Simulation summary

| Crystal | Space group | System | Method | Remark | Result |
|---|---|---|---|---|---|
| LuZnPO | R-3m, rhombohedral | -1.6% uniaxial strain along [1-100] | DFT-HSE06 | - | calculated electronic band gap 1.65 eV |
| CrRh2 | P63/mmc, hexagonal | +1% biaxial strain in the (11-20) plane | SevenNet-l3i5 (machine-learned potential) | - | cell volume per atom 13.6 Å3/atom |
| GaB2N2P | I-4m2 | - | DFT-PBEsol | - | min. optical phonon freq. at Γ (imag. as negative) 221.3 1/cm |
| CsRbGa2S4 | C2, monoclinic | - | PET-OMAD-S (machine-learned potential) | - | Debye characteristic temperature from elastic data 157.9 K |
| vanadium(IV) sulfide | P63mc, hexagonal | - | BEEF-vdW | doubtful: it relaxed to a cell whose proportions differ from the given one's by over 8% | net magnetization 0.19 μB per atom |
| Mo2Ge | P4/nmm, tetragonal | - | PET-MAD-S 1.6 (machine-learned potential) | - | cell volume per atom 15.5 Å3/atom |
| VP | P-6m2 | - | DFT-r2SCAN | - | (ρλ)_c 23.94 10⁻¹⁶ Ω m² |
| Sn6SiC | P3m1, trigonal | - | optB88-vdW | - | C33 95.26 GPa; C44 20.98 GPa; polycrystalline Poisson's ratio ν (Hill average) 0.275; empirical-model Hv 3.386 GPa; longitudinal sound speed in the polycrystalline material 3.714 km s⁻¹; polycrystalline transverse sound velocity 2.068 km s⁻¹ |